Computed values

BaIr4Si4 (I4/m) by BEEF-vdW -> average volume per atom 18.0 Å^3/atom
Na3PO4 (P-43n) by r²SCAN (remark: without LO-TO splitting) -> ω_max(Γ) 1041 1/cm
CdSiP2 (Pna21) by HSEsol -> electronic dielectric constant 9.05, minimum optical phonon frequency at q = 0 61 1/cm, highest optical phonon frequency for q → 0 including the nonanalytic term 535 1/cm
InSi2P (P21) by r²SCAN+rVV10 -> bulk modulus 80 GPa
CaGeSBr (P-3m1) by r²SCAN+rVV10 -> average volume per atom 27.0 Å^3/atom
KNa5(O2)3 (Amm2) by HSE06, on the structure from r²SCAN, of the electrons alone, at long wavelengths -> optical birefringence from the HSE06 hybrid functional 0.159, n (HSE06) 1.521
CaCl2O2 (P-3m1) by BSE on r²SCAN -> oxygen K-edge XANES linear dichroic signal 13.71 Mb, BSE core-exciton binding energy of the first O K-edge peak 4.2 eV
Bi9Te (Pmma) by r²SCAN+rVV10, for the best-conducting or the mean polarisation -> ħω_p of the lowest plasmon (most conductive polarisation or polarisation average) 5.25 eV
ScHO (Pnma) by HSE -> 300 K lattice thermal conductivity (LTC) along a from the Peierls–Boltzmann equation using HSE06 9.87 W/mK, κ_L along b at 300 K (BTE, HSE06) 9.53 W/mK, κ_L,c (300 K, BTE, HSE06) 8.57 W/mK, Λ at κ_cum/κ_L = 0.5 (HSE06 phonon BTE, 300 K) 42.0 nm, isotropic average of κ_l at 300 K in the absence of isotopic disorder (HSE06 Boltzmann transport calculation) 9.33 W/mK, 4ph share of the total scattering rate of heat-carrying phonons at 300 K (HSE06 phonon BTE) 14.7 %
KAl3SnP4 (P3m1) by r²SCAN+rVV10 -> modulus of rigidity (G) 38 GPa, Young's modulus 95 GPa
Ca5Sm2Rh (C2/m) by GGA-PBEsol -> average volume per atom 35.8 Å^3/atom
La2SiP2O2 (Ibam) by r²SCAN -> magnetization M 0.00 μ_B/atom
Na4Au2O (P4/nmm), (201) surface by r²SCAN -> work function φ 2.63 eV
Sc6Ir2O (P21/c) by r²SCAN -> average volume per atom 18.6 Å^3/atom
PtHf5Zr6S24 (P-31m) by HSE06+D3 -> average volume per atom 21.1 Å^3/atom
NaMo3O8 (Amm2) by r²SCAN, for the best-conducting or the mean polarisation -> ħω_p of the lowest plasmon (most conductive polarisation or polarisation average) 2.38 eV
CaGa2Si2As2 (R-3m) by a photodiode's simulation (drift-diffusion, with HSE06's gap and carriers and r²SCAN+rVV10's spectrum) -> photodiode 3 dB bandwidth 15.27 GHz, efficiency-bandwidth product 7.95 GHz, saturation photocurrent density 1592.2 A/cm², quantum efficiency η at λ = 850 nm 52 %
Ag2Zn2ThSiO4(AsO4)2 (C2/c) by r²SCAN -> ΔH_f -1.91 eV/atom
CuGaSnTe4 (I-4), temperature: 600, bands: hse06, carriers: electrons, doping: 19 by strained cells' stresses (r²SCAN) -> AMSET input longitudinal modulus 57 GPa
MgCo6Si6(21-30) surface (P6/mmm), non-spin-polarized by r²SCAN -> surface formation energy 2.18 J/m2
lanthanum disilicide (P6/mmm) by GGA-PBEsol -> average volume per atom 20.9 Å^3/atom
Hf3Ru3As2Te (P-62m) by r²SCAN+rVV10 -> average volume per atom 16.8 Å^3/atom
magnesium ditelluride (Pnnm) by r²SCAN+rVV10 -> magnetization M 0.00 μ_B/atom
Li2Ba4SrGa2P4H2S2 (Pm) by r²SCAN -> ΔH_f -1.21 eV/atom